Calculated properties

Within r²SCAN+rVV10, the band of the N-H stretch of hydrogen-bonded NH2 bonded to Si (one mode per cell) at the reacting site after the step N-H* + Hf(NEtMe)4 → N-Hf(NEtMe)3* + HNEtMe on β-Si3N4(0001) with surface densities of 6.0 nm⁻² for NH2 and 6.0 nm⁻² for NH (1.5 nm² cell) (remark: such values missed their lab check in r2SCAN+rVV10; the product may have lower forms; rough for a hydrogen-bonded group) is found to have an anharmonic wavenumber ν̃_anh (Morse approximation) of 3205 1/cm. Within r²SCAN+rVV10, the band of the O-H stretch of hydrogen-bonded OH2 bonded to Ga (the 4th highest in wavenumber of 5 such; 2 modes per cell) on GaN(0001) with 0.75 ML OH and 0.25 ML H2O on the top-layer Ga atoms (1.0 nm² cell) (remark: the slab has an unscreened polarization field; rough for a hydrogen-bonded group) is found to have an anharmonic wavenumber ν̃_anh (Morse approximation) of 2435 1/cm.